Relaxed structures from a DFT study of N on C's site at the Si core of the Frank partial of vacancy type in SiC (P63mc)

They can include metastable forms and reference structures, such as a clean host or a free molecule. Learned potentials proposed many of the starting structures, and made any amorphous part.

The defect in the perfect supercell (C383NSi384, charge -1), relaxed in r2SCAN:
768
Lattice="15.992 -20.1532 0 15.992 20.1532 0 0 0 12.3107" pbc="T T T"
C 16.001 -18.281 0.011
C 17.766 -15.743 0.006
Si 15.99 -15.115 0.005
C 10.661 -13.227 0
C 15.992 -13.229 0.001
C 21.321 -13.229 0.002
Si 14.215 -12.596 0
Si 19.546 -12.596 0.001
C 10.661 -8.189 0
C 15.992 -8.189 0
C 21.323 -8.189 -0.001
Si 7.107 -7.558 0.001
Si 12.438 -7.558 0
Si 17.769 -7.557 0
Si 23.099 -7.558 0
C 7.104 -5.662 0.004
C 12.436 -5.663 0.003
C 17.767 -5.663 0.003
C 23.098 -5.663 0.002
Si 5.329 -5.04 0.002
Si 10.66 -5.039 0.003
Si 15.99 -5.039 0.002
Si 21.321 -5.039 0.002
Si 26.65 -5.04 0.002
C 10.66 -3.151 0.002
C 15.992 -3.151 0.001
C 21.323 -3.15 -0.001
C 26.653 -3.15 -0.001
C 5.328 -3.149 0.002
Si 8.884 -2.519 0.001
Si 14.215 -2.519 0
Si 19.546 -2.519 -0.001
C 3.537 -0.627 -0.001
C 30.224 -0.628 0.007
Si 5.332 0.002 -0.001
C 5.328 1.886 0
C 10.661 1.888 0
C 15.992 1.888 -0.001
Si 7.108 2.519 0.001
Si 12.438 2.519 0.001
Si 17.769 2.519 -0.001
C 7.103 4.413 0.005
C 12.436 4.414 0.003
C 17.767 4.414 0.002
C 23.098 4.414 0.002
C 28.428 4.413 0.004
Si 5.328 5.037 0.004
Si 10.66 5.038 0.003
Si 15.99 5.038 0.002
Si 21.321 5.038 0.002
Si 26.65 5.038 0.003
C 10.661 6.926 0.001
C 15.992 6.927 0
C 21.322 6.927 0
Si 8.885 7.558 0.001
Si 14.215 7.557 0
Si 19.546 7.557 0
Si 24.876 7.557 0
C 10.662 11.965 -0.001
C 15.992 11.967 0
C 21.322 11.966 0.001
Si 12.437 12.595 0
Si 17.769 12.595 0.001
C 12.436 14.49 0.004
C 17.766 14.494 0.005
Si 15.992 15.113 0.007
C 15.996 17.023 0.006
Si 14.208 17.63 0
Si 15.099 -17.632 1.539
C 15.102 -15.743 1.544
Si 13.323 -15.115 1.542
Si 18.654 -15.114 1.543
C 13.327 -13.228 1.539
C 18.657 -13.228 1.54
Si 11.549 -12.596 1.538
Si 16.88 -12.596 1.539
C 11.552 -10.702 1.536
C 16.882 -10.702 1.536
C 22.213 -10.702 1.536
Si 7.998 -10.077 1.536
Si 13.328 -10.077 1.536
Si 18.659 -10.077 1.536
C 7.996 -8.188 1.539
C 13.327 -8.189 1.539
C 18.657 -8.189 1.538
C 23.988 -8.189 1.538
Si 9.773 -7.558 1.539
Si 15.103 -7.558 1.539
Si 20.434 -7.558 1.539
Si 25.764 -7.558 1.539
C 9.77 -5.663 1.542
C 15.101 -5.663 1.542
C 20.433 -5.663 1.541
C 25.763 -5.663 1.542
Si 7.994 -5.04 1.542
Si 13.325 -5.039 1.542
Si 18.656 -5.039 1.541
Si 23.986 -5.039 1.541
C 7.994 -3.15 1.541
C 13.326 -3.15 1.54
C 18.657 -3.15 1.539
C 23.988 -3.15 1.538
C 29.317 -3.151 1.538
C 2.658 -3.13 1.54
Si 6.22 -2.52 1.539
Si 11.55 -2.519 1.539
Si 16.88 -2.519 1.539
Si 22.211 -2.519 1.538
Si 27.538 -2.52 1.537
N 0.893 -0.628 1.531
C 6.217 -0.625 1.534
C 11.55 -0.625 1.536
C 16.882 -0.625 1.536
C 22.214 -0.625 1.535
C 27.548 -0.625 1.533
Si 2.693 0.006 1.535
Si 7.998 0 1.536
Si 13.328 -0.001 1.537
Si 18.659 -0.001 1.536
Si 23.99 0 1.534
Si 29.315 0.006 1.533
C 2.651 1.872 1.538
C 7.995 1.887 1.539
C 13.326 1.888 1.539
C 18.657 1.888 1.538
C 23.988 1.888 1.536
C 29.319 1.889 1.536
Si 4.444 2.514 1.539
Si 9.773 2.519 1.54
Si 15.103 2.519 1.539
Si 20.434 2.519 1.538
Si 25.763 2.519 1.537
C 4.434 4.407 1.544
C 9.77 4.413 1.543
C 15.101 4.414 1.542
C 20.432 4.414 1.541
C 25.763 4.413 1.542
Si 7.994 5.038 1.542
Si 13.325 5.038 1.542
Si 18.655 5.037 1.541
Si 23.985 5.038 1.541
C 7.995 6.926 1.54
C 13.326 6.927 1.54
C 18.657 6.927 1.539
C 23.988 6.926 1.539
Si 6.219 7.557 1.54
Si 11.55 7.557 1.539
Si 16.881 7.557 1.539
Si 22.211 7.557 1.538
C 11.552 9.452 1.536
C 16.882 9.453 1.536
C 22.213 9.452 1.536
Si 7.997 10.076 1.536
Si 13.328 10.076 1.536
Si 18.659 10.076 1.536
C 13.327 11.966 1.538
C 18.657 11.967 1.539
Si 15.103 12.595 1.539
Si 20.433 12.596 1.539
C 15.101 14.495 1.543
C 20.428 14.497 1.543
Si 13.321 15.111 1.542
Si 18.652 15.113 1.543
Si 16.881 17.61 1.538
Si 15.983 -20.145 3.094
C 16 -18.279 3.064
Si 17.771 -17.631 3.083
C 17.766 -15.743 3.083
Si 15.99 -15.115 3.082
C 10.661 -13.227 3.078
C 15.992 -13.229 3.078
C 21.322 -13.229 3.078
Si 14.215 -12.596 3.078
Si 19.546 -12.595 3.078
C 8.886 -10.701 3.075
C 14.217 -10.702 3.075
C 19.547 -10.702 3.075
Si 10.663 -10.077 3.075
Si 15.993 -10.077 3.075
Si 21.324 -10.077 3.075
C 10.661 -8.189 3.078
C 15.992 -8.189 3.077
C 21.323 -8.189 3.077
Si 7.107 -7.558 3.078
Si 12.438 -7.558 3.078
Si 17.769 -7.558 3.078
Si 23.099 -7.558 3.077
C 7.104 -5.662 3.081
C 12.436 -5.663 3.081
C 17.767 -5.663 3.08
C 23.098 -5.663 3.08
Si 5.329 -5.04 3.083
Si 10.66 -5.039 3.081
Si 15.99 -5.039 3.08
Si 21.321 -5.039 3.08
Si 26.65 -5.04 3.08
C 10.66 -3.15 3.079
C 15.992 -3.151 3.078
C 21.323 -3.15 3.077
C 26.653 -3.15 3.077
C 5.328 -3.149 3.079
Si 3.556 -2.523 3.085
Si 8.885 -2.519 3.079
Si 14.215 -2.519 3.078
Si 19.546 -2.519 3.077
Si 24.876 -2.519 3.076
C 3.538 -0.628 3.068
C 8.884 -0.625 3.074
C 14.216 -0.625 3.075
C 19.548 -0.625 3.074
C 24.881 -0.625 3.072
C 30.226 -0.627 3.057
Si 5.333 0.002 3.071
Si 10.662 0 3.075
Si 15.993 -0.001 3.075
Si 21.325 0 3.074
Si 26.655 0.001 3.072
C 5.328 1.887 3.078
C 10.661 1.888 3.078
C 15.992 1.888 3.077
C 21.323 1.888 3.076
C 26.654 1.888 3.075
Si 7.108 2.52 3.079
Si 12.438 2.519 3.078
Si 17.769 2.519 3.077
Si 23.099 2.519 3.076
Si 28.427 2.522 3.077
C 7.104 4.413 3.082
C 12.436 4.414 3.081
C 17.767 4.414 3.08
C 23.098 4.414 3.08
C 28.428 4.413 3.082
Si 5.328 5.037 3.082
Si 10.659 5.038 3.081
Si 15.99 5.037 3.08
Si 21.321 5.037 3.08
Si 26.65 5.038 3.08
C 10.661 6.926 3.079
C 15.992 6.927 3.078
C 21.322 6.927 3.078
Si 8.885 7.557 3.078
Si 14.215 7.557 3.078
Si 19.546 7.557 3.077
Si 24.876 7.557 3.077
C 8.886 9.452 3.075
C 14.217 9.453 3.075
C 19.547 9.453 3.074
Si 10.663 10.076 3.075
Si 15.993 10.076 3.075
Si 21.324 10.076 3.075
C 10.662 11.965 3.077
C 15.992 11.967 3.077
C 21.322 11.966 3.077
Si 12.437 12.595 3.078
Si 17.768 12.595 3.078
C 12.436 14.49 3.082
C 17.766 14.494 3.082
Si 15.992 15.113 3.079
C 15.996 17.023 3.071
Si 14.209 17.631 3.074
Si 15.103 -17.639 4.618
C 15.103 -15.746 4.619
Si 13.324 -15.116 4.62
Si 18.656 -15.114 4.622
C 13.327 -13.229 4.617
C 18.657 -13.228 4.617
Si 11.55 -12.596 4.616
Si 16.88 -12.596 4.617
C 11.552 -10.702 4.614
C 16.882 -10.702 4.614
C 22.213 -10.702 4.614
Si 7.997 -10.078 4.614
Si 13.328 -10.077 4.614
Si 18.659 -10.077 4.614
C 7.996 -8.188 4.616
C 13.327 -8.189 4.616
C 18.657 -8.189 4.616
C 23.988 -8.189 4.616
Si 9.773 -7.558 4.617
Si 15.103 -7.558 4.617
Si 20.434 -7.558 4.617
Si 25.764 -7.558 4.616
C 9.77 -5.663 4.62
C 15.101 -5.663 4.619
C 20.433 -5.663 4.619
C 25.763 -5.663 4.62
Si 7.994 -5.039 4.62
Si 13.325 -5.039 4.619
Si 18.656 -5.039 4.619
Si 23.986 -5.039 4.619
C 2.666 -3.151 4.619
C 7.994 -3.15 4.618
C 13.326 -3.151 4.617
C 18.657 -3.15 4.617
C 23.989 -3.15 4.616
C 29.321 -3.149 4.614
Si 6.22 -2.52 4.618
Si 11.55 -2.519 4.617
Si 16.88 -2.519 4.616
Si 22.211 -2.519 4.616
Si 27.541 -2.52 4.614
C 0.898 -0.627 4.593
C 6.214 -0.625 4.61
C 11.55 -0.625 4.614
C 16.882 -0.625 4.614
C 22.215 -0.625 4.612
C 27.552 -0.625 4.606
Si 2.672 0.006 4.617
Si 7.997 0 4.613
Si 13.328 -0.001 4.614
Si 18.659 -0.001 4.614
Si 23.991 0 4.612
Si 29.325 0.002 4.612
C 2.667 1.889 4.617
C 7.995 1.888 4.616
C 13.326 1.888 4.616
C 18.657 1.888 4.615
C 23.989 1.888 4.614
C 29.322 1.887 4.612
Si 4.445 2.521 4.62
Si 9.773 2.519 4.617
Si 15.103 2.519 4.617
Si 20.434 2.519 4.616
Si 25.764 2.519 4.615
C 4.439 4.413 4.622
C 9.77 4.413 4.62
C 15.101 4.414 4.619
C 20.432 4.414 4.619
C 25.763 4.413 4.62
Si 7.994 5.038 4.62
Si 13.325 5.038 4.619
Si 18.656 5.037 4.619
Si 23.986 5.038 4.619
C 7.995 6.926 4.617
C 13.326 6.927 4.617
C 18.657 6.927 4.617
C 23.988 6.926 4.617
Si 6.219 7.557 4.617
Si 11.55 7.557 4.617
Si 16.88 7.557 4.616
Si 22.211 7.557 4.616
C 11.552 9.453 4.614
C 16.882 9.453 4.613
C 22.212 9.452 4.613
Si 7.997 10.076 4.614
Si 13.329 10.076 4.614
Si 18.659 10.075 4.614
C 13.328 11.967 4.615
C 18.657 11.966 4.616
Si 15.104 12.596 4.616
Si 20.435 12.594 4.617
C 15.103 14.497 4.618
C 20.432 14.49 4.621
Si 13.324 15.113 4.619
Si 18.657 15.11 4.623
Si 16.887 17.631 4.621
C 3.555 -0.626 6.149
C 24.883 -0.625 6.149
C 30.214 -0.626 6.147
Si 0 0.002 6.149
Si 26.658 0 6.15
C 15.995 -18.267 6.153
Si 17.77 -17.631 6.158
C 17.767 -15.74 6.161
Si 15.991 -15.116 6.16
C 10.661 -13.228 6.155
C 15.991 -13.229 6.155
C 21.322 -13.227 6.156
Si 14.215 -12.596 6.155
Si 19.546 -12.595 6.156
C 8.886 -10.702 6.152
C 14.217 -10.702 6.152
C 19.547 -10.702 6.152
Si 10.663 -10.077 6.153
Si 15.993 -10.077 6.153
Si 21.324 -10.077 6.153
C 10.661 -8.189 6.155
C 15.992 -8.189 6.155
C 21.323 -8.189 6.155
Si 7.108 -7.558 6.156
Si 12.438 -7.558 6.156
Si 17.769 -7.558 6.155
Si 23.099 -7.558 6.155
C 7.105 -5.663 6.159
C 12.436 -5.663 6.158
C 17.767 -5.663 6.158
C 23.098 -5.663 6.158
Si 5.33 -5.04 6.16
Si 10.66 -5.039 6.158
Si 15.99 -5.039 6.158
Si 21.321 -5.039 6.157
Si 26.652 -5.039 6.157
C 5.33 -3.151 6.157
C 10.66 -3.151 6.156
C 15.991 -3.151 6.156
C 21.323 -3.15 6.155
C 26.655 -3.15 6.154
Si 3.557 -2.521 6.158
Si 8.884 -2.519 6.156
Si 14.215 -2.519 6.156
Si 19.546 -2.519 6.155
Si 24.877 -2.519 6.154
C 8.883 -0.625 6.151
C 14.216 -0.625 6.153
C 19.548 -0.625 6.152
Si 5.333 0.002 6.153
Si 10.662 0 6.153
Si 15.993 -0.001 6.153
Si 21.325 0 6.152
C 5.331 1.888 6.156
C 10.661 1.888 6.155
C 15.992 1.888 6.155
C 21.323 1.888 6.154
C 26.656 1.888 6.152
Si 7.109 2.52 6.156
Si 12.438 2.519 6.156
Si 17.769 2.519 6.155
Si 23.099 2.519 6.154
Si 28.429 2.519 6.154
C 7.105 4.413 6.16
C 12.436 4.414 6.158
C 17.767 4.414 6.158
C 23.098 4.413 6.158
C 28.43 4.412 6.159
Si 5.33 5.039 6.16
Si 10.66 5.038 6.158
Si 15.99 5.037 6.158
Si 21.321 5.037 6.157
Si 26.651 5.038 6.158
C 10.661 6.926 6.156
C 15.992 6.927 6.156
C 21.322 6.926 6.155
Si 8.885 7.558 6.156
Si 14.215 7.557 6.155
Si 19.546 7.557 6.155
Si 24.876 7.557 6.155
C 8.886 9.452 6.152
C 14.217 9.453 6.152
C 19.547 9.452 6.152
Si 10.663 10.076 6.153
Si 15.993 10.076 6.152
Si 21.324 10.075 6.153
C 10.662 11.965 6.154
C 15.992 11.967 6.154
C 21.323 11.964 6.155
Si 12.438 12.595 6.155
Si 17.769 12.594 6.156
C 12.438 14.491 6.159
C 17.767 14.49 6.16
Si 15.992 15.113 6.16
C 15.993 17.004 6.154
Si 14.216 17.633 6.154
Si 15.104 -17.634 7.694
C 15.102 -15.742 7.699
Si 13.325 -15.115 7.698
Si 18.657 -15.114 7.699
C 13.327 -13.228 7.695
C 18.657 -13.227 7.695
Si 11.55 -12.596 7.694
Si 16.88 -12.597 7.695
C 11.551 -10.702 7.691
C 16.882 -10.703 7.691
C 22.213 -10.701 7.691
Si 7.998 -10.078 7.692
Si 13.328 -10.077 7.692
Si 18.659 -10.077 7.692
C 7.996 -8.189 7.694
C 13.327 -8.189 7.694
C 18.657 -8.189 7.694
C 23.989 -8.188 7.693
Si 9.773 -7.558 7.695
Si 15.103 -7.558 7.694
Si 20.434 -7.558 7.694
Si 25.765 -7.558 7.694
C 9.771 -5.663 7.698
C 15.101 -5.663 7.697
C 20.433 -5.663 7.697
C 25.764 -5.663 7.697
Si 7.995 -5.04 7.698
Si 13.325 -5.039 7.697
Si 18.656 -5.039 7.696
Si 23.987 -5.039 7.696
C 2.666 -3.151 7.695
C 7.995 -3.151 7.696
C 13.326 -3.15 7.695
C 18.657 -3.15 7.694
C 23.989 -3.15 7.693
C 29.32 -3.15 7.693
Si 6.221 -2.52 7.695
Si 11.549 -2.519 7.695
Si 16.88 -2.519 7.694
Si 22.212 -2.519 7.693
Si 27.542 -2.519 7.692
C 0.894 -0.626 7.687
C 6.22 -0.625 7.69
C 11.549 -0.625 7.692
C 16.882 -0.625 7.691
C 22.216 -0.625 7.69
C 27.548 -0.625 7.688
Si 2.67 0.002 7.69
Si 7.998 0 7.691
Si 13.327 -0.001 7.692
Si 18.659 0 7.691
Si 23.992 0 7.69
Si 29.322 0.001 7.688
C 2.667 1.888 7.694
C 7.996 1.888 7.695
C 13.326 1.888 7.694
C 18.657 1.888 7.693
C 23.99 1.888 7.692
C 29.321 1.887 7.692
Si 4.444 2.52 7.695
Si 9.773 2.519 7.695
Si 15.103 2.519 7.694
Si 20.434 2.519 7.693
Si 25.765 2.518 7.692
C 4.44 4.413 7.699
C 9.771 4.413 7.698
C 15.101 4.414 7.697
C 20.432 4.414 7.696
C 25.764 4.413 7.697
Si 7.995 5.038 7.698
Si 13.325 5.037 7.697
Si 18.655 5.037 7.696
Si 23.986 5.037 7.696
C 7.996 6.926 7.695
C 13.326 6.927 7.695
C 18.657 6.927 7.694
C 23.988 6.926 7.694
Si 6.22 7.558 7.695
Si 11.55 7.557 7.694
Si 16.88 7.557 7.694
Si 22.211 7.557 7.694
C 11.552 9.452 7.691
C 16.882 9.453 7.691
C 22.213 9.452 7.691
Si 7.998 10.076 7.692
Si 13.328 10.076 7.691
Si 18.659 10.075 7.692
C 13.327 11.966 7.693
C 18.658 11.965 7.694
Si 15.103 12.595 7.695
Si 20.435 12.594 7.695
C 15.102 14.492 7.698
C 20.432 14.49 7.698
Si 13.325 15.114 7.697
Si 18.657 15.112 7.698
Si 16.884 17.633 7.693
C 15.995 -18.267 9.233
Si 17.77 -17.632 9.231
C 17.767 -15.74 9.238
Si 15.991 -15.117 9.238
C 10.661 -13.227 9.233
C 15.991 -13.229 9.235
C 21.322 -13.227 9.234
Si 14.215 -12.596 9.233
Si 19.546 -12.595 9.233
C 8.886 -10.702 9.23
C 14.217 -10.702 9.23
C 19.547 -10.702 9.23
Si 10.663 -10.077 9.231
Si 15.993 -10.077 9.231
Si 21.324 -10.077 9.231
C 10.661 -8.189 9.233
C 15.992 -8.189 9.233
C 21.323 -8.189 9.232
Si 7.108 -7.558 9.234
Si 12.438 -7.558 9.233
Si 17.768 -7.558 9.233
Si 23.099 -7.558 9.233
C 7.105 -5.663 9.237
C 12.436 -5.663 9.236
C 17.767 -5.663 9.236
C 23.098 -5.663 9.235
Si 5.33 -5.041 9.236
Si 10.659 -5.039 9.236
Si 15.99 -5.039 9.235
Si 21.321 -5.039 9.235
Si 26.652 -5.039 9.236
C 5.33 -3.151 9.234
C 10.66 -3.15 9.235
C 15.991 -3.151 9.233
C 21.323 -3.15 9.232
C 26.655 -3.15 9.232
Si 3.557 -2.521 9.231
Si 8.884 -2.519 9.234
Si 14.215 -2.519 9.233
Si 19.546 -2.519 9.232
Si 24.877 -2.519 9.232
C 3.555 -0.626 9.228
C 8.883 -0.625 9.231
C 14.216 -0.625 9.23
C 19.548 -0.625 9.229
C 24.883 -0.625 9.229
C 30.214 -0.625 9.228
Si 0.001 0.003 9.227
Si 5.333 0.001 9.228
Si 10.662 0 9.231
Si 15.993 -0.001 9.23
Si 21.325 0 9.229
Si 26.658 0 9.228
C 5.331 1.888 9.233
C 10.661 1.888 9.233
C 15.992 1.888 9.232
C 21.323 1.888 9.231
C 26.656 1.888 9.231
Si 7.109 2.52 9.234
Si 12.438 2.519 9.234
Si 17.769 2.519 9.232
Si 23.099 2.519 9.231
Si 28.43 2.52 9.232
C 7.105 4.414 9.237
C 12.436 4.414 9.236
C 17.767 4.414 9.235
C 23.098 4.413 9.235
C 28.43 4.412 9.238
Si 5.33 5.039 9.237
Si 10.659 5.038 9.236
Si 15.99 5.037 9.235
Si 21.321 5.037 9.235
Si 26.651 5.038 9.236
C 10.661 6.926 9.234
C 15.992 6.927 9.233
C 21.323 6.926 9.233
Si 8.885 7.558 9.234
Si 14.215 7.557 9.233
Si 19.546 7.557 9.233
Si 24.876 7.557 9.233
C 8.886 9.452 9.23
C 14.217 9.453 9.23
C 19.547 9.452 9.23
Si 10.663 10.076 9.23
Si 15.993 10.076 9.231
Si 21.324 10.075 9.23
C 10.662 11.965 9.232
C 15.992 11.967 9.233
C 21.323 11.964 9.233
Si 12.438 12.595 9.233
Si 17.769 12.594 9.233
C 12.437 14.491 9.237
C 17.767 14.49 9.237
Si 15.992 15.114 9.236
C 15.993 17.005 9.234
Si 14.216 17.633 9.231
Si 15.103 -17.64 10.77
C 15.104 -15.747 10.781
Si 13.325 -15.117 10.776
Si 18.656 -15.114 10.775
C 13.327 -13.229 10.772
C 18.657 -13.228 10.773
Si 11.55 -12.596 10.771
Si 16.88 -12.596 10.772
C 11.552 -10.702 10.769
C 16.882 -10.702 10.769
C 22.213 -10.702 10.769
Si 7.997 -10.078 10.77
Si 13.328 -10.077 10.769
Si 18.659 -10.077 10.769
C 7.996 -8.188 10.772
C 13.327 -8.189 10.772
C 18.657 -8.189 10.771
C 23.988 -8.189 10.771
Si 9.773 -7.558 10.772
Si 15.103 -7.558 10.772
Si 20.434 -7.558 10.772
Si 25.764 -7.558 10.771
C 9.77 -5.663 10.775
C 15.101 -5.663 10.775
C 20.433 -5.663 10.774
C 25.763 -5.663 10.775
Si 7.994 -5.04 10.775
Si 13.325 -5.039 10.774
Si 18.656 -5.039 10.774
Si 23.986 -5.039 10.774
C 2.666 -3.151 10.772
C 7.994 -3.15 10.774
C 13.326 -3.151 10.773
C 18.657 -3.15 10.772
C 23.988 -3.15 10.771
C 29.32 -3.149 10.773
Si 6.22 -2.52 10.771
Si 11.55 -2.519 10.773
Si 16.88 -2.519 10.772
Si 22.211 -2.519 10.771
Si 27.541 -2.52 10.771
C 0.897 -0.627 10.782
C 6.214 -0.626 10.77
C 11.55 -0.625 10.769
C 16.882 -0.625 10.769
C 22.215 -0.625 10.768
C 27.552 -0.625 10.77
Si 2.672 0.006 10.76
Si 7.996 0 10.771
Si 13.328 -0.001 10.77
Si 18.659 -0.001 10.769
Si 23.991 0 10.767
Si 29.325 0.002 10.765
C 2.666 1.889 10.771
C 7.994 1.887 10.773
C 13.326 1.888 10.772
C 18.657 1.888 10.771
C 23.989 1.888 10.77
C 29.322 1.886 10.772
Si 4.445 2.521 10.771
Si 9.773 2.519 10.773
Si 15.103 2.519 10.772
Si 20.434 2.519 10.771
Si 25.764 2.519 10.77
C 4.439 4.413 10.776
C 9.77 4.413 10.776
C 15.101 4.414 10.775
C 20.432 4.414 10.774
C 25.763 4.413 10.775
Si 7.994 5.038 10.775
Si 13.325 5.038 10.774
Si 18.656 5.037 10.774
Si 23.986 5.038 10.774
C 7.995 6.926 10.773
C 13.326 6.927 10.773
C 18.657 6.927 10.772
C 23.988 6.926 10.772
Si 6.219 7.557 10.773
Si 11.55 7.557 10.772
Si 16.88 7.557 10.772
Si 22.211 7.557 10.771
C 11.552 9.453 10.769
C 16.882 9.453 10.769
C 22.212 9.452 10.769
Si 7.997 10.076 10.77
Si 13.329 10.076 10.769
Si 18.659 10.075 10.769
C 13.328 11.967 10.771
C 18.657 11.966 10.772
Si 15.104 12.597 10.773
Si 20.435 12.594 10.772
C 15.103 14.497 10.779
C 20.432 14.49 10.776
Si 13.323 15.114 10.775
Si 18.657 15.11 10.773
Si 16.886 17.63 10.765
Si 17.772 -17.63 12.307
C 8.886 -10.701 12.308
C 14.217 -10.702 12.308
C 19.547 -10.702 12.308
Si 10.663 -10.077 12.308
Si 15.993 -10.077 12.308
Si 21.324 -10.077 12.308
Si 3.556 -2.523 12.304
Si 24.875 -2.519 12.309
C 8.884 -0.625 12.308
C 14.216 -0.625 12.308
C 19.548 -0.625 12.307
C 24.881 -0.625 12.306
Si 10.662 0 12.308
Si 15.993 -0.001 12.308
Si 21.325 0 12.307
Si 26.655 0.001 12.306
Si 31.973 0.006 12.283
C 21.323 1.888 12.309
C 26.654 1.888 12.308
Si 23.099 2.519 12.309
Si 28.426 2.521 12.309
C 8.886 9.452 12.308
C 14.217 9.453 12.308
C 19.547 9.453 12.308
Si 10.663 10.076 12.308
Si 15.993 10.076 12.308
Si 21.324 10.076 12.308
